compound & space group & system & theory & remark & result \\
\hline
rhombohedral In₄PAs₃ & R3̄m & (112̄0) surface plane, t_film = 5.9 Å & LDA & - & work function 4.78 eV \\
orthorhombic AcScO₃ & Imma & strontium incorporated on the actinium sublattice, substitution level 1/8 & LDA & doubtful: the moment doesn't fit the electron count, so bands are partly filled on this k-mesh & net spin moment of the cell 0.762 μB; largest spin moment on one atom 0.046 μB \\
monoclinic AuPS₂ & Pm & isolated sheet, 2L & HSE06+D3 & - & mean distance to the nearest neighbour 2.102 Å; height between the outermost atoms 8.159 Å; mean spacing of the layers 5.228 Å \\
Mg2PdGa8 & Cmmm & Pb substituting for Ga (site 1 of 3), 1 in 24 & optB88-vdW & doubtful: it includes the strain energy of another functional's geometry & substitution energy 0.37 eV \\